Ca₂PbZrO₆ (space group Fm-3m); PBEsol (remark: doubtful); density: 5.582 g/cm³; mean distance to the nearest neighbour: 2.218 Å; lattice constant a: 8.266 Å; mean distance from the Pb site to its 6 nearest neighbours: 2.099 Å
ZnScGaO4 (space group R3m); PBEsol; volume: 11.3 Å³/atom
Cd₅S₄Se (space group Cm), (010) biaxial strain, ε = +3%; PBEsol; hole mass (harmonic mean over directions): 0.229 m_e; energy relative to the unstrained cell: 11.87 meV/atom; mean in-plane stress, positive in tension: 2.649 GPa
TaRu (space group Pm-3m), on the lattice of ZrRu; PBE; mean distance to the nearest neighbour: 2.831 Å; mean distance from the Ta site to its 8 nearest neighbours: 2.831 Å